Computed values

formula & symmetry & system & functional & result \\
\hline
MgBi2O6 & P42/mnm & - & GGA-PBE & atomic volume 13.3 Å³/atom \\
SnBr2 & - & two-dimensional (2D) nanosheet & DFT-LDA & lowest q = 0 optical phonon frequency ν_opt (minus sign if imaginary) 78.55 cm-1 \\
Si5GeN8 & Pm & - & GGA-PBEsol & d_min(N–first shell) 1.720 Å; d_max from N to its first coordination shell 1.834 Å \\
Y4Sc2InBN8 & Pm & - & PET-OMat-S (machine-learned potential) & shear modulus (VRH average) 52.47 GPa; Young's modulus E in the Hill approximation 136.6 GPa; Poisson's ratio (Hill) 0.302; isotropic aggregate VP 6.070 km s⁻¹; polycrystalline transverse sound velocity 3.235 km s⁻¹; θD from elastic constants 444.9 K \\
CdHgZn2S4 & Cm & -2% (100) biaxial strain & PET-MAD-S 1.6 (machine-learned potential) & ΔE vs. the undeformed cell 5.856 meV per atom; direction-averaged in-plane stress σip (positive for tension) -2.136 GPa \\
orthorhombic BaCl2 & Pnma & -0.75% biaxial strain in the (100) plane & HSE06@PBE & calculated smallest direct gap 6.282 eV \\
Ta3CN2 & Pmm2 & ε_[100] = -2.4%, uniaxial & SCAN & atomic volume 11.3 Å³/atom \\
SnSSe & - & two-dimensional (2D) nanosheet & r2SCAN+rVV10 & electron affinity (EA) 5.30 eV \\